Computed values

Q: What does DFT-r2SCAN give for Gd4Au2O9 (Pbcn)?
A: The average Bader volume per Gd atom is 14.6 Å³, the average Bader volume per Au atom is 15.6 Å³ and the average Bader volume per O atom is 13.0 Å³.

Q: What does DFT-r2SCAN give for β-BaCu4S3?
A: The average Bader volume per Ba atom is 25.4 Å³, the average Bader volume per Cu atom is 12.4 Å³ and the average Bader volume per S atom is 22.9 Å³.

Task: estimate the DFT-r2SCAN result for ZnGeF6 (Fm-3m).
Answer: average Bader volume per Zn atom 8.3 Å³, average Bader volume per Ge atom 5.3 Å³ and average Bader volume per F atom 14.7 Å³

Q: What does DFT-r2SCAN give for Ti10CuSn7 (P-31m)?
A: The average Bader volume per Ti atom is 12.4 Å³, the average Bader volume per Cu atom is 17.2 Å³ and the average Bader volume per Sn atom is 27.0 Å³.

Task: estimate the DFT-r2SCAN result for Zr4PtC2 (Cmcm).
Answer: average Bader volume per Zr atom 13.9 Å³, average Bader volume per Pt atom 28.5 Å³ and average Bader volume per C atom 15.5 Å³

Q: What does r²SCAN+rVV10 give for CaLaAuTe3 (C2/m)?
A: The average Bader volume per Ca atom is 15.4 Å³, the average Bader volume per La atom is 22.7 Å³, the average Bader volume per Au atom is 28.0 Å³ and the average Bader volume per Te atom is 41.3 Å³.

Task: estimate the DFT-r2SCAN result for La2O2(SO4) (I-42m).
Answer: average Bader volume per La atom 19.5 Å³, average Bader volume per S atom 3.4 Å³ and average Bader volume per O atom 15.2 Å³

Q: What does DFT-r2SCAN give for Mg2RhIn5 (Cmcm)?
A: The average Bader volume per Mg atom is 7.0 Å³, the average Bader volume per Rh atom is 28.3 Å³ and the average Bader volume per In atom is 26.7 Å³.

Q: What does DFT-r2SCAN give for MgTaRuRh (F-43m)?
A: The average Bader volume per Mg atom is 4.9 Å³, the average Bader volume per Ta atom is 13.9 Å³, the average Bader volume per Ru atom is 20.8 Å³ and the average Bader volume per Rh atom is 20.7 Å³.

Task: estimate the DFT-r2SCAN result for YPd2Al2 (I4/mmm).
Answer: average Bader volume per Y atom 16.1 Å³, average Bader volume per Pd atom 29.7 Å³ and average Bader volume per Al atom 8.5 Å³

Q: What does DFT-r2SCAN give for IrPt2Ge4 (C2/m)?
A: The average Bader volume per Ir atom is 19.5 Å³, the average Bader volume per Pt atom is 20.0 Å³ and the average Bader volume per Ge atom is 14.8 Å³.

Task: estimate the DFT-r2SCAN result for Ca8Pt2Zn (Cm).
Answer: average Bader volume per Ca atom 19.7 Å³, average Bader volume per Pt atom 59.6 Å³ and average Bader volume per Zn atom 61.2 Å³

Q: What does DFT-r2SCAN give for Zn2SnTa2O8 (C2/c)?
A: The average Bader volume per Zn atom is 9.8 Å³, the average Bader volume per Sn atom is 18.5 Å³, the average Bader volume per Ta atom is 9.4 Å³ and the average Bader volume per O atom is 13.4 Å³.

Q: What does DFT-r2SCAN give for La4AuAl (P21/m)?
A: The average Bader volume per La atom is 27.8 Å³, the average Bader volume per Au atom is 36.9 Å³ and the average Bader volume per Al atom is 34.4 Å³.

Task: estimate the DFT-r2SCAN result for Nb2V3B6 (Cmmm).
Answer: average Bader volume per Nb atom 12.4 Å³, average Bader volume per V atom 9.1 Å³ and average Bader volume per B atom 8.9 Å³

Q: What does DFT-r2SCAN give for BaAl5 (P6/mmm)?
A: The average Bader volume per Ba atom is 26.4 Å³ and the average Bader volume per Al atom is 20.8 Å³.

Task: estimate the DFT-r2SCAN result for Sr2Au6ZnSn (C2/m).
Answer: average Bader volume per Sr atom 20.1 Å³, average Bader volume per Au atom 27.0 Å³, average Bader volume per Zn atom 14.5 Å³ and average Bader volume per Sn atom 23.9 Å³

Task: estimate the DFT-r2SCAN result for Bi2ScIrO8 (Cmmm).
Answer: average Bader volume per Bi atom 14.7 Å³, average Bader volume per Sc atom 8.8 Å³, average Bader volume per Ir atom 12.0 Å³ and average Bader volume per O atom 13.5 Å³

Task: estimate the r²SCAN+rVV10 result for Tl3IBr4 (Pmmn).
Answer: average Bader volume per Tl atom 34.0 Å³, average Bader volume per I atom 43.3 Å³ and average Bader volume per Br atom 39.2 Å³

Q: What does DFT-r2SCAN give for CaCuSi (Imm2)?
A: The average Bader volume per Ca atom is 13.2 Å³, the average Bader volume per Cu atom is 18.0 Å³ and the average Bader volume per Si atom is 23.5 Å³.

Q: What does r²SCAN+rVV10 give for Rb3USn2S6 (C2/m)?
A: The average Bader volume per Rb atom is 27.8 Å³, the average Bader volume per U atom is 18.9 Å³, the average Bader volume per Sn atom is 23.1 Å³ and the average Bader volume per S atom is 31.5 Å³.

Task: estimate the DFT-r2SCAN result for LaNi2P2 (I4/mmm).
Answer: average Bader volume per La atom 20.5 Å³, average Bader volume per Ni atom 11.6 Å³ and average Bader volume per P atom 18.2 Å³

Q: What does DFT-r2SCAN give for MoPt (Amm2)?
A: The average Bader volume per Mo atom is 13.3 Å³ and the average Bader volume per Pt atom is 17.1 Å³.

Q: What does DFT-r2SCAN give for Y5AuGa2 (I4/mcm)?
A: The average Bader volume per Y atom is 19.6 Å³, the average Bader volume per Au atom is 44.9 Å³ and the average Bader volume per Ga atom is 31.8 Å³.

Task: estimate the DFT-r2SCAN result for La3Au9Sn2 (Immm).
Answer: average Bader volume per La atom 21.9 Å³, average Bader volume per Au atom 23.3 Å³ and average Bader volume per Sn atom 20.4 Å³

Task: estimate the DFT-r2SCAN result for Tm2Ru2O7 (Fd-3m).
Answer: average Bader volume per Tm atom 11.9 Å³, average Bader volume per Ru atom 11.0 Å³ and average Bader volume per O atom 11.6 Å³

Task: estimate the DFT-r2SCAN result for Zr3NbCo8 (R3m).
Answer: average Bader volume per Zr atom 13.5 Å³, average Bader volume per Nb atom 15.3 Å³ and average Bader volume per Co atom 13.6 Å³

Task: estimate the DFT-r2SCAN result for Ag2SeS3 (Cc).
Answer: average Bader volume per Ag atom 21.3 Å³, average Bader volume per Se atom 20.0 Å³ and average Bader volume per S atom 24.1 Å³

Task: estimate the DFT-r2SCAN result for Ti4InC2Se (P-6m2).
Answer: average Bader volume per Ti atom 9.6 Å³, average Bader volume per In atom 26.7 Å³, average Bader volume per C atom 14.0 Å³ and average Bader volume per Se atom 20.8 Å³

Q: What does DFT-r2SCAN give for Ca3ZrTa3N8 (R-3m)?
A: The average Bader volume per Ca atom is 11.8 Å³, the average Bader volume per Zr atom is 10.2 Å³, the average Bader volume per Ta atom is 10.3 Å³ and the average Bader volume per N atom is 14.7 Å³.

Q: What does r²SCAN+U give for MnV(PO4)2F2 (P-1)?
A: The average Bader volume per Mn atom is 7.9 Å³, the average Bader volume per V atom is 6.0 Å³, the average Bader volume per P atom is 2.7 Å³, the average Bader volume per O atom is 15.0 Å³ and the average Bader volume per F atom is 13.6 Å³.

Task: estimate the DFT-r2SCAN result for Sc3Rh2Si4 (Pnma).
Answer: average Bader volume per Sc atom 11.0 Å³, average Bader volume per Rh atom 21.0 Å³ and average Bader volume per Si atom 17.9 Å³